Computed values

Formula; Symmetry; Case; Method; Remark; Result
Zn2SnO4 (P4122) with Sb on 12.5% of the Zn sites (3.1×10²¹ cm⁻³); -; periodic array of neutral dopants, site beside 4 O, at the undoped r2SCAN lattice, site symmetry 2, no spin-orbit coupling; HSE06 on r²SCAN geometries; "not checked against measurements; its carriers are neither clearly free nor bound"; "⟨E⟩ of the Sb p level in the conduction band w.r.t. the valence band top 6.30 eV; bottom of the Sb p level in the conduction band (above the valence band edge) 5.72 eV; highest energy of the Sb p-derived level in the conduction band, above the VBM 7.00 eV; filling of the Sb p level in the conduction band 0.0 %; share on Sb of the Sb p level in the conduction band 39 %"
a free-standing (100) film of 6 cation layers cut from polar orthorhombic (Pca21) HfO2; -; polar axis c, 1×2 cell, bare, doped with 1 Zr for Hf per 51 Å² cell, dopants in the outermost cation layer; r²SCAN+rVV10; not checked against measurements; "average ECN of Zr 4.3; mean zirconium bond length ⟨d⟩ 2.025 Å; mean net atomic charge of Zr from Bader analysis 2.59 e; average change in bond vectors far from the dopants 0.01 Å"
YAG (Y3Al5O12); Ia-3d; Be on Y's site; DD-RSH-CAM; this method missed its lab check on levels; emission FWHM at 300 K for electron capture in charge state 0 0.84 eV
a vacancy of O at the 180° domain wall on (010) in polar orthorhombic (Pca21) HfO2; -; with the tetragonal pattern kept and the polar layers in register, at -2% biaxial strain across the polar axis, charge +2, defect at (0.25, 0.75, 0.25) of the non-polar parent's cell, 3-fold O site, one defect per 52 Å² of wall; r²SCAN on r²SCAN+rVV10 geometries; "not checked against measurements; the two domains differ here, though by symmetry they shouldn't; the periodic cell distorts the wall's potential step; the wall slides freely from some places; the wall is held partway through a step, so it depends on the defects' spacing; uncorrected for its images' field, which can attract the wall"; defect-to-DW binding energy (positive means attraction) 0.690 eV
NTa; P-6m2; Mn diffusing by the vacancy mechanism, substitutional on the N site, paired with V_N; RPBE on r²SCAN geometries; the same calculation in r2SCAN missed its lab check; activation energy of diffusion at a fixed vacancy concentration 2.80 eV
monoclinic Ga2O3; -; complex of a substitutional Si impurity at the Ga site and a substitutional Fe impurity at the Ga site, charge +1, spin 5/2, on the Ga site with 4 O at a mean 1.84 Å and the Ga site with 6 O at a mean 2.00 Å, about Cs symmetry, nucleus: O with 2 Ga at 1.83 to 1.94 Å and 1 Fe at 1.95 Å, 1.95 Å from the atom with the most spin, mean of 2 alike; hybrid DFT (HSE06); -; "smallest-magnitude principal value of the ¹⁷O hyperfine tensor -9.31 MHz; ¹⁷O A-tensor eigenvalue of intermediate magnitude -12.0 MHz; oxygen-17 hyperfine interaction tensor eigenvalue farthest from zero -18.4 MHz; core correction A_1c to the ¹⁷O Fermi-contact hyperfine coupling 3.67 MHz"
Ru atom inserted into amorphous WO3; -; mean over the most stable site of each cell; DFT (r2SCAN); "not checked against measurements; a learned potential made the glass; charge or spin leaves the guest in some cells; inside a band"; donor level (+/0) above E_v 2.94 eV
α-cristobalite SiO2(101) surface with 4.9 single silanol groups per nm²; -; band of the umbrella of CH3 bonded to Al (2 modes per cell) at the reacting site after the step O-SiMe3* + AlMe3 → O-AlMe2* + SiMe4 (earlier: SiMe3(NMe2) binds at O-H and loses NMe2 as HNMe2), 1.6 nm² supercell; rev-vdW-DF2; "not checked against measurements; the product may have lower forms"; per-cell infrared absorption intensity for light polarized normal to the surface 9.0 km/mol
the reaction AlCpI* → Al(Cp)* + I* on Al/Cu-terminated θ-CuAl2(101); -; -; rev-vdW-DF2; this method missed its lab check; forward barrier E_a,fwd, referenced to the adsorbed reactant 0.16 eV
diamond (C); -; complex of O at a substitutional site and Be at a substitutional site, charge -1, spin 1/2, about Cs symmetry, nucleus: C with 3 C at 1.48 to 1.49 Å, with the most spin; r²SCAN on HSE06 geometries; -; spin density integrated over the atom's Voronoi cell 0.675 electrons
the product complex of the gas-phase ligand exchange Ir(acac)3 + BH3 → IrH(acac)2 + BH2OC(CH3)(CHC(CH3)(O)); -; "singlet; acac: acetylacetonate"; ωB97X-D3(BJ); -; "entropy relative to the separated reactants at 298 K and 1 bar -137.6 J/(mol K); Σq_Hirshfeld (atoms of reactant 1) 0.16 e"
3C-CSi; -; complex of a C monovacancy and a substitutional P impurity at the Si site, 3C polytype, charge +2, spin 1/2, about C3v symmetry, nucleus: C with 4 Si at 1.88 to 1.89 Å, 4.68 Å from the atom with the most spin, mean of 3 alike; hybrid DFT (HSE06); -; "¹³C isotropic hyperfine parameter a_iso 5.07 MHz; dipolar part of the ¹³C hyperfine interaction, (A∥ − A_iso)/2 1.40 MHz; spin density integrated over the atom's Voronoi cell 0.012 electrons; s-projected spin magnetization within the atom's PAW sphere 0.001 electrons; p-projected spin magnetization within the atom's PAW sphere 0.007 electrons"
CH3-functionalized silicon (111) with a single Si-CH3 bond at each outermost atom; -; etch step (*Si)3Si(CH3) + HF(g) + HF(g) → (*Si)3SiF + CH4(g) + HF(g) (HF replacing CH3, with a second HF as the proton's relay), 1.15 nm² supercell; HSE06-D3(BJ)//r²SCAN+rVV10 with a ωB97M-V cluster correction; not checked against measurements; "pre-reaction coadsorption energy of the two molecules (negative values indicate binding) -0.44 eV; ΣE(isolated products) − ΣE(isolated reactants) -1.37 eV; reaction energy from separated reactants to adsorbed products -1.79 eV; energy cost of releasing both volatile products from the surface into the gas phase 0.42 eV"
Au; Fm-3m; Sc_Au at the 1/2⟨110⟩ edge dislocation, 1/2⟨110⟩(111) slip system, dislocation line along ⟨112⟩, one defect every 10.0 Å along the dislocation; DFT (PBEsol); -; "Sc nearest-neighbour distance in bulk 2.87 Å; Löwdin charge of Sc in the bulk 0.18 e"
ferroelectric LiNbO3; -; substitutional Co impurity at the Nb site; hybrid DFT (HSE06); "less sure for a partly filled d or f shell; an unsure finite-size correction; the carriers may be the host's own; a charge may not be stable; the host's gap is unsure; this method missed its lab check"; "transition level (6+/5+) above E_v 0.47 eV; transition level (6+/5+) below E_c 4.66 eV"
transition state for the gas-phase ligand-exchange reaction VCl4 + Si2H6 → VHCl3 + SiH3SiH2Cl; -; on the doublet potential energy surface; ωB97X-D3(BJ); -; "forming Si–Cl bond length 2.36 Å; Si–Cl Mayer bond order (forming bond) 0.59"
Y_Mo–H_ad complex in free-standing monolayer 2H-MoS2; -; -; rev-vdW-DF2; "the same atoms are lower as another defect; not checked against measurements"; complex binding energy for neutral defects (energy cost of separating the pair) 1.54 eV
ZB InP; -; V_P-mediated As_P diffusion, path: the lowest for long-range travel, charge -1; DFT (r2SCAN); "a rival form or path lies close; this method missed its lab check"; "lowest principal value of the migration dipole tensor, P_saddle − ⟨P_ground⟩ with the ground state averaged over its orientations (positive when it dilates the lattice) -4.9 eV; intermediate principal value of the saddle-point elastic dipole tensor relative to the orientation-averaged ground state (positive = expansive) 2.6 eV; highest principal value of the activation elastic dipole tensor (saddle point minus orientation-averaged ground state, positive for expansion) 11.1 eV"
joint attack of HF and H3O⁺ on SiF3-OHf(OH)3 (a cluster representing hafnium silicate) that breaks the Si–O bond in water; -; microsolvated by 3 additional H2O, c(preassociated etchant) = 1 mol/L, associative path; ωB97M-V/SMD//B3LYP-D4; "this method missed its lab check; the change with temperature is unreliable; the metal has fewer neighbors than in many solids, so may react far more easily than its film; the metal may hold too few waters; forms with a further bridge, which can be much lower, were left out"; "ΔG‡(80 °C, largest rise from reactants or any earlier minimum) 38.6 kJ mol⁻¹; log₁₀(k_TST/s⁻¹) per bond (80 °C, [preassociated etchant] = 1 M) 7.2"
initially bare NiSi(010), in the setting Pnma, whose b is the shortest axis, after adsorbing 21.3 O per nm²; -; removal of one surface atom as NiO(g), 1.13 nm² cell; rev-vdW-DF2//r²SCAN+rVV10; "not checked against measurements; a rebuilt layer, which a real surface needn't reach; an upper bound; the starting surface has a lower form"; removal energy of the most easily removed site found, with surface species providing any ligands 8.46 eV
single P atom adsorbed on Rh(110); -; -; transition-state theory on r²SCAN+rVV10 with PBEsol's prefactor; "this method missed its lab check on barriers; the slab's magnetism may be an artefact"; "jump rate per path in the next-easiest direction after the easiest at 25 °C 1.2e-07 s⁻¹; jump rate per path in the next-easiest direction after the easiest at 100 °C 0.00095 s⁻¹; jump rate per path in the next-easiest direction after the easiest at 250 °C 25 s⁻¹; jump rate per path in the next-easiest direction after the easiest at 400 °C 7000 s⁻¹"
BeSe; F-43m; under uniaxial tension along [110], all other stress components relaxed; RPBE; -; "true tensile stress at 15% strain 12.2 GPa; true tensile stress at 17.5% strain 13.1 GPa; true tensile stress at 20% strain 13.6 GPa; true tensile stress at 22.5% strain 14.0 GPa; true tensile stress at 25% strain 14.1 GPa; true tensile stress at 27.5% strain 14.0 GPa"
amorphous Y2Si2O7; -; reaction Si-O + NH3 → Si-NH2 + H-O of one molecule with one Si-O bond, at one 1.61 Å bond picked for a low transition state, with the attacked Si bonded to 4 O, and the leaving O to 1 Si and 2 Y at angles of 120° and 130° to the bond; r²SCAN+rVV10; "a learned potential made the glass; other bonds change too; rough, as the saddle's unstable mode wasn't resolved; the attacked bond doesn't fully break; a higher saddle may lie on the way"; zero-point correction to E_TS, with the free gas and the empty glass as reference 0.09 eV
titanium-doped HfO2, antipolar orthorhombic phase (Pbca), dopant concentration 12.5% of cation sites; -; -2% biaxial strain relative to the polar phase's (111) plane, lowest-energy orientation for this phase, one Hf28Ti4O64 SQS cell; r²SCAN+rVV10; -; "crystal volume per cation-sublattice site 31.59 Å3; average in-plane stress (positive = tensile, negative = compressive) -8.0 GPa"